DFT (r2SCAN) gives an In atom (bonded to 6 O; 2.64 Å from the defect) at an O vacancy holding two H (charge +2; as one H on metal and a hydroxyl; the missing O was bonded to 2 In and 1 Ga; nearest metals Ga at 1.8 Å, In at 2.3 Å, In at 2.9 Å, In at 3.7 Å and Ga at 3.7 Å) in amorphous indium-gallium oxide (1:1 In:Ga) (remark: not checked against measurements; a learned potential made the glass; without the cell's charged background, about 0.2 eV higher per unit of positive charge; with the core hole its sign may differ) an In 1s binding energy shift in the initial-state approximation, relative to the In mean in the pristine film of 0.26 eV and an initial-state contribution to the In 1s binding energy shift, referenced to the same atom with no defect present of 0.13 eV.

DFT (r2SCAN) predicts that an In atom (bonded to 5 O and 1 H; to 5 O without the defect; 2.18 Å from the defect) at an O vacancy with one H 2.5 Å away (charge -1; as H on metal; the missing O was bonded to 3 In; the metals nearest to the vacant site are In at 1.7 Å, In at 2.0 Å, In at 2.5 Å, In at 3.3 Å and In at 4.0 Å) in In₂O₃ with an amorphous structure (remark: not checked against measurements; a learned potential made the glass; it may ionize in a larger cell; metals trap two of the electrons, and in HSE06 such forms are almost never as stable as charge +1; without the cell's charged background, about 0.2 eV higher per unit of positive charge; with the core hole its sign may differ) has an In 1s binding energy shift in the initial-state approximation, relative to the In mean in the pristine film of -0.06 eV and an initial-state contribution to the In 1s binding energy shift, referenced to the same atom with no defect present of 0.10 eV.

DFT (r2SCAN) gives an In atom (neighbours O at 2.01, 2.18, 2.19, 2.31 and 2.34 Å; H at 1.86 Å; nearest metal In at 3.12 Å; 1.86 Å from the defect) at an O vacancy holding one H (charge +1; as H on metal; the missing O was bonded to 3 In and 1 Ga; nearest metals In at 2.0 Å, In at 2.1 Å, Ga at 2.1 Å, In at 2.7 Å and Ga at 3.7 Å) in amorphous indium-gallium oxide (3:1 In:Ga) (remark: not checked against measurements; a learned potential made the glass; without the cell's charged background, about 0.2 eV higher per unit of positive charge; with the core hole its sign may differ) an In 1s binding energy shift in the initial-state approximation, relative to the In mean in the pristine film of 0.10 eV and an initial-state contribution to the In 1s binding energy shift, referenced to the same atom with no defect present of 0.31 eV.

DFT (r2SCAN) predicts that an In atom (with a share of the trapped electrons; neighbours O at 2.15, 2.20, 2.26, 2.37 and 2.51 Å; nearest metal Ga at 2.81 Å; 1.71 Å from the defect) at an O vacancy with one H 2.6 Å away (charge -1; as H on metal; the missing O was bonded to 3 In and 1 Zn; the metals nearest to the vacant site are Ga at 1.7 Å, In at 1.7 Å, In at 2.5 Å, In at 2.9 Å and Zn at 3.2 Å) in amorphous In-Ga-Zn-O (In:Ga:Zn = 4:1:1) (remark: not checked against measurements; a learned potential made the glass; metals trap two of the electrons, and in HSE06 such forms are almost never as stable as charge +1; without the cell's charged background, about 0.2 eV higher per unit of positive charge; with the core hole its sign may differ) has an In 1s binding energy shift in the initial-state approximation, relative to the In mean in the pristine film of 0.18 eV and an initial-state contribution to the In 1s binding energy shift, referenced to the same atom with no defect present of 0.33 eV.

DFT (r2SCAN) gives an In atom (with a share of the trapped electrons; neighbours O at 2.10, 2.22, 2.24, 2.37 and 2.45 Å; nearest metal In at 2.82 Å; 2.13 Å from the defect) at an O vacancy holding one H (charge -1; as H on metal; the missing O was bonded to 2 In and 2 Zn; nearest metals In at 1.7 Å, In at 2.1 Å, Zn at 2.3 Å, Zn at 2.3 Å and In at 3.2 Å) in amorphous In-Ga-Zn-O (In:Ga:Zn = 4:2:3) (remark: not checked against measurements; a learned potential made the glass; metals trap two of the electrons, and in HSE06 such forms are almost never as stable as charge +1; without the cell's charged background, about 0.2 eV higher per unit of positive charge; with the core hole its sign may differ) an In 1s binding energy shift in the initial-state approximation, relative to the In mean in the pristine film of 0.27 eV and an initial-state contribution to the In 1s binding energy shift, referenced to the same atom with no defect present of 0.13 eV.

DFT (r2SCAN) predicts that an In atom (bonded to 4 O; to 6 O without the defect; 3.55 Å from the defect) at an O vacancy (charge +2; the missing O was bonded to 1 In and 2 Ga; nearest metals Ga at 1.9 Å, Ga at 2.1 Å, In at 2.1 Å, In at 3.3 Å and Ga at 3.5 Å) in amorphous In-Ga-Zn-O (In:Ga:Zn = 3:2:1) (remark: not checked against measurements; a learned potential made the glass; includes a lasting rearrangement of the glass; without the cell's charged background, about 0.2 eV higher per unit of positive charge; with the core hole its sign may differ) has an In 1s binding energy shift in the initial-state approximation, relative to the In mean in the pristine film of 0.68 eV and an initial-state contribution to the In 1s binding energy shift, referenced to the same atom with no defect present of 0.56 eV.

DFT (r2SCAN) gives an In atom (with a share of the trapped electrons; neighbours O at 2.08, 2.12, 2.18, 2.54 and 2.60 Å; nearest metal Ga at 3.01 Å; 1.94 Å from the defect) at an O vacancy (charge 0; the missing O was bonded to 1 In and 2 Ga; nearest metals Ga at 1.3 Å, In at 1.9 Å, Ga at 2.0 Å, Zn at 3.3 Å and Ga at 3.4 Å) in amorphous In-Ga-Zn-O (In:Ga:Zn = 1:4:1) (remark: not checked against measurements; a learned potential made the glass; with the core hole its sign may differ) an In 1s binding energy shift in the initial-state approximation, relative to the In mean in the pristine film of 0.37 eV and an initial-state contribution to the In 1s binding energy shift, referenced to the same atom with no defect present of 0.22 eV.

DFT (r2SCAN) gives an In atom (neighbours O at 2.02, 2.05, 2.06, 2.22 and 2.30 Å; nearest metal Zn at 2.84 Å; 3.43 Å from the defect) at an O vacancy (charge +2; the missing O was bonded to 2 In and 2 Zn; nearest metals In at 2.2 Å, Zn at 2.5 Å, Zn at 2.5 Å, Zn at 2.9 Å and Zn at 3.2 Å) in amorphous In-Ga-Zn oxide (In:Ga:Zn = 5:1:6) (remark: not checked against measurements; a learned potential made the glass; includes a lasting rearrangement of the glass; without the cell's charged background, about 0.2 eV higher per unit of positive charge; with the core hole its sign may differ) an In 1s binding energy shift in the initial-state approximation, relative to the In mean in the pristine film of 0.23 eV and an initial-state contribution to the In 1s binding energy shift, referenced to the same atom with no defect present of 0.54 eV.

DFT (r2SCAN) predicts that an In atom (bonded to 5 O; 3.58 Å from the defect) at interstitial H (charge -1; as H on metal; nearest metals Zn at 1.6 Å, Ga at 1.7 Å, Ga at 3.5 Å, In at 3.5 Å and In at 3.6 Å) in amorphous In-Ga-Zn-O (In:Ga:Zn = 1:1:2) (remark: not checked against measurements; a learned potential made the glass; usually not the lowest form at this charge; without the cell's charged background, about 0.2 eV higher per unit of positive charge; with the core hole its sign may differ) has an In 1s binding energy shift in the initial-state approximation, relative to the In mean in the pristine film of 0.28 eV and an initial-state contribution to the In 1s binding energy shift, referenced to the same atom with no defect present of -0.36 eV.

DFT (r2SCAN) predicts that an In atom (bonded to 6 O; 3.41 Å from the defect) at an O vacancy (charge 0; the missing O was bonded to 3 In and 1 Zn; nearest metals In at 2.0 Å, In at 2.1 Å, In at 2.5 Å, Zn at 2.8 Å and In at 3.0 Å) in amorphous indium-zinc oxide (2:1 In:Zn) (remark: not checked against measurements; a learned potential made the glass; it may ionize in a larger cell; with the core hole its sign may differ) has an In 1s binding energy shift in the initial-state approximation, relative to the In mean in the pristine film of 0.19 eV and an initial-state contribution to the In 1s binding energy shift, referenced to the same atom with no defect present of 0.20 eV.

DFT (r2SCAN) predicts that an In atom (bonded to 5 O; 3.76 Å from the defect) at an O vacancy holding one H (charge -1; as H on metal; the missing O was bonded to 2 In and 2 Zn; nearest metals In at 2.0 Å, Zn at 2.0 Å, In at 2.1 Å, Zn at 2.3 Å and Ga at 3.4 Å) in amorphous In-Ga-Zn-O (In:Ga:Zn = 2:1:2) (remark: not checked against measurements; a learned potential made the glass; it may ionize in a larger cell; metals trap two of the electrons, and in HSE06 such forms are almost never as stable as charge +1; without the cell's charged background, about 0.2 eV higher per unit of positive charge; with the core hole its sign may differ) has an In 1s binding energy shift in the initial-state approximation, relative to the In mean in the pristine film of -0.44 eV and an initial-state contribution to the In 1s binding energy shift, referenced to the same atom with no defect present of -0.11 eV.

DFT (r2SCAN) predicts that an In atom (bonded to 5 O; 3.82 Å from the defect) at an O vacancy (charge +2; the missing O was bonded to 2 In and 2 Zn; nearest metals Zn at 2.1 Å, In at 2.2 Å, In at 2.4 Å, Zn at 3.1 Å and In at 3.8 Å) in amorphous In-Ga-Zn-O (In:Ga:Zn = 3:1:1) (remark: not checked against measurements; a learned potential made the glass; without the cell's charged background, about 0.2 eV higher per unit of positive charge; with the core hole its sign may differ) has an In 1s binding energy shift in the initial-state approximation, relative to the In mean in the pristine film of 0.00 eV and an initial-state contribution to the In 1s binding energy shift, referenced to the same atom with no defect present of 0.03 eV.